Calculated properties

Calculations on an O atom (neighbours Ga at 1.93 Å (which has 4 O), In at 2.08 Å (5 O), In at 2.23 Å (6 O); 1.95 Å from the defect) at an O vacancy (charge +2; the missing O was bonded to 3 In and 1 Zn; nearest metals In at 2.1 Å, In at 2.4 Å, In at 2.7 Å, Zn at 2.8 Å and Zn at 3.4 Å) in amorphous In-Ga-Zn-O (In:Ga:Zn = 2:1:3) with r2SCAN (remark: not checked against measurements; a learned potential made the glass; includes a lasting rearrangement of the glass; without the cell's charged background, about 0.2 eV higher per unit of positive charge; with the core hole its sign may differ) yield an initial-state contribution to the O 1s binding energy shift from the average over O atoms in the defect-free film of 0.55 eV and an O 1s binding energy shift in the initial-state approximation, relative to the same atom without the defect of 0.61 eV.

With ωB97M-V without VV10//ωB97X-D3(BJ), we obtain for gaseous As(NH2)(OtBu)2 (name: aminobis(tert-butoxy)arsine) (remark: not checked against measurements) a static isotropic electronic polarizability α_iso of 22.0 Å3.

Calculations on an O atom (bonded to 2 Ga and 1 Zn; 2.95 Å from the defect) at an O vacancy holding two H (charge +2; as one H on metal and a hydroxyl; the missing O was bonded to 1 Ga and 3 Zn; nearest metals Ga at 1.7 Å, Zn at 2.1 Å, Zn at 2.3 Å, Zn at 2.9 Å and Ga at 3.4 Å) in amorphous Ga-Zn oxide (Ga:Zn = 1:2) with r2SCAN (remark: not checked against measurements; a learned potential made the glass; without the cell's charged background, about 0.2 eV higher per unit of positive charge; with the core hole its sign may differ) yield an initial-state contribution to the O 1s binding energy shift from the average over O atoms in the defect-free film of 0.35 eV and an O 1s binding energy shift in the initial-state approximation, relative to the same atom without the defect of 0.30 eV.

Calculations on Re on Ti's site in rutile TiO2 (P42/mnm) (charge 0, spin 3/2, about D2h symmetry, nucleus: O with 3 Ti at 1.94 to 1.99 Å, 5.45 Å from the atom with the most spin, mean of 4 alike) with r2SCAN on HSE06 geometries yield a nuclear quadrupole coupling constant of ¹⁷O of 1.30 MHz and a spin-up minus spin-down electron count in the atom's Voronoi cell of 0.000 electrons.

With rev-vdW-DF2, we obtain for an ordered monolayer of the alcohol C4H10O (R-OH → RO* + ½ H2, R = butyl) on clean Ag(111) single-crystal surface (4.63 molecules per nm², 1 per cell) a number of gauche torsions along the tails, N_g of 0 per cell, an average number of bonds between adsorbate and surface, N_b of 3 per molecule and a mean molecule–substrate oxygen–silver bond distance of 2.31 Å.

Calculations on Mg on Si's site next to Si on C's site in 4H-SiC (P63mc) (on the quasi-cubic site of C and the quasi-cubic site of Si, net spin 1 μB at charge +3 and 2 μB at charge +2) with r2SCAN (remark: it has rearranged away from the named sites; one charge is never the lowest (negative U); such values missed their lab check) yield a Franck–Condon relaxation energy in charge state +3 after a vertical transition from charge state +2 of 0.45 eV and a Franck–Condon relaxation energy in charge state +2 after a vertical transition from charge state +3 of 0.65 eV.

With LAK on r2SCAN geometries, we obtain for a Ga atom (bonded to 4 O at 1.81 to 1.88 Å) (the lower in coupling of 2 such) in amorphous ternary oxide containing indium and gallium in a mole ratio of 1 to 5 (defect-free, quenched sample 8) (remark: such values missed their lab check; a learned potential made the glass) a ⁷¹Ga QCC (C_Q) of 13.5 MHz.

With PBEsol (partly with r2SCAN force constants) + T-matrix and Boltzmann transport, we obtain for the Ce_Ga defect in β-Ga₂O₃ (C2/m) (octahedral Ga site, charge +1, no free-carrier scattering, 1e20 defects/cm³, averaged over directions) (remark: the same calculation in r2SCAN missed its lab check on dopants that give free carriers; the defect's scattering is probably a little low) a phononic thermal conductivity k_ph at 200 K of 17.3 W/(m·K), a phononic thermal conductivity k_ph at 400 K of 9.30 W/(m·K) and a phononic thermal conductivity k_ph at 600 K of 6.51 W/(m·K).

Calculations on the band of the antisymmetric B-H stretch of BH2 bonded to Si (one mode per cell) at the reacting site after the step BH3(g) → BH2* + H* (at two neighbouring top atoms (bare Si and bare Si)) on otherwise H-covered Si(111) (1.2 nm² cell) with r2SCAN+rVV10 (remark: the product may have lower forms) yield a harmonic frequency ω of 2647 cm-1, a 0→1 transition wavenumber (Morse oscillator estimate) of 2547 cm-1 and a harmonic frequency of the deuterated isotopologue (D replacing H) of 1979 cm-1.

Calculations on C on O's site next to C on Si's site in alpha-quartz SiO2 (P3221) (in its lowest form at each charge) with r2SCAN (remark: depends on the cell's size; not checked against measurements) yield a pressure coefficient of ε(+1/0) − E_V of 84 meV/GPa and a pressure coefficient of the energy separation from the (+1/0) level up to the CBM of 9 meV/GPa.

With dielectric-dependent r2SCAN hybrid on r2SCAN geometries, we obtain for Si_C at a Lomer edge dislocation in C (Fd3̄m) (Burgers vector 1/2⟨110⟩, line along ⟨110⟩, glide plane (001), core structure: 5/7 ring, one defect per 10.1 Å of line) (remark: the same calculation in r2SCAN missed its lab check in Si; the crystal between the cell's cores is strongly sheared) an E_b to the dislocation (q = 0, E_b > 0 attractive) of 4.54 eV.

With HSE06, we obtain for Nb on Y's site in YAl3N4 (Cm) (an ordered alloy) a shortest Nb–N bond length, q = +2 of 1.90 Å, a Nb dopant offset from the lattice site at q = +2 of 0.03 Å, a shortest Nb–N bond length, q = +1 of 1.96 Å, a Nb dopant offset from the lattice site at q = +1 of 0.02 Å, a shortest Nb–N bond length, q = 0 of 2.02 Å and a Nb dopant offset from the lattice site at q = 0 of 0.15 Å.